Simulation summary

CAM-B3LYP run on In2Ga4SeS5 (Cm), applied [010]–[100] shear of +5.4% finished: calculated band gap = 4.6 eV
PBEsol+DMFT run on LaPdPtGe2 (F222), ordered I-4m2 structure finished: calculated band gap = 0.0 eV
DD-RSH-CAM run on vacancy-ordered double perovskite rubidium hexachloroplatinate(IV), under biaxial strain of +1% in the (001) plane, other dimensions fixed finished: calculated band gap = 5.0 eV
LDA+SOC run on Mn2CoInN (P4/mmm), ε_biax = -2% in the (001) plane finished: calculated band gap = 0.0 eV